Calculated properties

Formula  Symmetry  Case  Theory  Remark  Result  experimental value
Ba$_5$Se$_4$Te  Immm  -  r2SCAN+D3(BJ)-ATM  -  calculated band gap 2.2 eV  -
ZnBi$_2$F$_{12}$  P$\bar{1}$  2D form, 2-layer  rVV10  -  cleaving energy 0.3 J/m^2  -
NiAs-type MgTe  -  (11$\bar{2}$0) surface plane, 12.5 Å thick  TASK  -  ionization potential (IP) 6.1 eV  -
Cu$_2$In$_2$SiS$_6$  Cc  neutral In vacancy (site 1 of 2), vs. pure elements, 44 atoms/cell  MS-PBEl  doubtful: it includes the strain energy of another functional's geometry  energy of formation 2.4 eV  -
L10 VRh  -  (101) surface plane, 4.3 Å thick  r2SCAN+rVV10  doubtful: the cells may differ in a second way, such as a distortion that only some of them made, so their differences needn't come from the stated change  WF 4.8 eV  -
SrSb$_2$Se$_4$  Fdd2  neutral Sr vacancy, vs. pure elements, 28 atoms/cell  r2SCAN+D3(BJ)-ATM  doubtful  energy of formation 5.5 eV  -
Cs$_2$PbCl$_2$Br$_2$  I4/mmm  (100) surface plane, 14.0 Å thick  hybrid DFT (HSE06)  -  nearest-neighbor distance averaged over all atoms 3.079 Å; film thickness (nucleus to nucleus) 11.45 Å; closest atom–atom distance 2.715 Å  -
CsAuF$_6$  R$\bar{3}$m  (11$\bar{2}$0) surface plane, 16.1 Å thick  hybrid DFT (HSE06)  -  ionization potential (IP) 10.4 eV  -
Heusler ScPd$_2$Sn  -  (110) surface plane, 9.2 Å thick  DFT (r2SCAN)  -  WF 4.0 eV  -
TaAgS$_2$  P6$_3$/mmc  (10$\bar{1}$0) surface plane, 8.5 Å thick  DFT (PBEsol)  -  surface energy per unit area 1.1 J/m^2  -
K$_2$H$_2$MnOF$_5$  P2$_1$/m  -  HSEsol  not the ground state  calculated largest spacing between adjacent energy levels near the Fermi level 3.202 eV; calculated E$_{gap}$ (HOMO-LUMO) 3.202 eV; maximum atom-resolved spin moment 3.436 Bohr magnetons  -
gamma-TeO$_2$  P2$_1$2$_1$2$_1$  (100) surface plane, 6.4 Å thick  HISS  -  calculated band gap 4.3 eV  bulk TeO2 (amorphous): optical gap 3.44 eV
Ba$_4$SSe$_3$  R$\bar{3}$m  -  PET-MAD-S 1.6 (machine-learned potential)  -  lowest optical-branch frequency at the BZ center (negative for an imaginary mode) 48.65 cm-1  -
Ca$_2$NbN$_3$  C2/c  -  hybrid DFT (HSE06)  -  average volume per atom 15 A^3/atom  -
W$_2$Fe$_3$Si  P6$_3$/mmc  -  MACE-MPA-0 (machine-learned potential)  -  Voigt–Reuss–Hill shear modulus 124.8 GPa; isotropic Young's modulus in the Voigt–Reuss–Hill (VRH) scheme 334.0 GPa; single-crystal elastic constant C11 548.6 GPa; single-crystal elastic constant C12 270.7 GPa; single-crystal elastic constant C13 245.9 GPa; single-crystal elastic constant C33 475.6 GPa  -
CoIn$_2$  Fddd  (100) surface plane, 3.9 Å thick  HISS  -  WF 4.2 eV  -
HgTl  Pm$\bar{3}$m  -  DFT (r2SCAN)  -  density of states N(E) averaged over approximately E$_F$ ± 0.2 eV 0.510 states/eV per atom; mean carrier speed at the Fermi energy 11.29 10⁵ m/s  -
Rh3S8  R-3  Se substituting for S (4-fold site), 1 in 24  optB88-vdW  -  substitution energy 0.6 eV  -
Cd$_2$HgSSe$_2$  P3m1  -  vdW-DF-cx  doubtful: it includes the strain energy of another functional's geometry  formation energy from the elements -0.4 eV per atom  -
BeZnTe$_2$  Cm  (010) surface plane, 10.3 Å thick  hybrid DFT (HSE06)  -  calculated minimum direct band gap 2.979 eV  -
MgBeSi$_2$P$_4$  I$\bar{4}$  -  HLE16  -  calculated largest spacing between adjacent energy levels near the Fermi level 2.345 eV; calculated E$_{gap}$ (HOMO-LUMO) 2.345 eV  -
NbMoS2Se2  C2/m  -  DFT (LDA)  -  density of states N(E) averaged over approximately E$_F$ ± 0.4 eV 0.557 states/eV per atom  -
ScIn2Al2N5  Imm2  Cd substituting for Al, 1 in 10  DD-RSH-CAM  -  calculated E$_{gap}$ (HOMO-LUMO) 1.771 eV; net spin magnetic moment per cell 1 Bohr magnetons; maximum atom-resolved spin moment 0.612 Bohr magnetons  -
TiV2C  Cmcm  -  SevenNet-0 (machine-learned potential)  -  B$_0$ 202 GPa  -